Calculated properties

a C dangling bond (backed by three Si) with added S near the interface of SiO2 on the polar faces of 4H-SiC, 1.0 Å into the 4H-SiC from interface 2, the C face, (000-1), of 4H-SiC against SiO2 / DFT-r2SCAN (remark: one site in one model; shallow levels aren't counted; a lower structure may be missing) / stable charge with the Fermi level at the VBM of 4H-SiC 1 e / stable charge with the Fermi level at the CBM of 4H-SiC -1 e